First-principles data

crystal & space group & functional & electronic DOS in a window of about ±0.2 eV centered on the Fermi energy [states/eV per atom] & spin polarization near the Fermi level [%] & largest single-site spin moment (m$_{max}$) [Bohr magnetons] \\
\hline
Hf2MnNi3 & R-3m & PBEsol & 0.874 & -35.11 & 2.235 \\